First-principles data

Q: What does r²SCAN with the coupling to phonons give for Ti2MoAl in No. 225?
A: The Sommerfeld coefficient γ in r2SCAN is 10.88 mJ/(mol K²).